Q: What does rev-vdW-DF2 give for the reaction Ni(CH2CHCH)* → Ni* + CH2CHCH* on Ni/Si-terminated NiSi(010) (axes b < a < c)?
A: The Ni-C bond length in the transition state (breaking bond) is 3.12 angstrom, the absolute value of the transition-state imaginary frequency, frozen slab is 101 cm^-1, the net Bader charge on the adsorbate in the activated complex is -1.19 e and the ZPE correction to the forward barrier is -0.04 eV.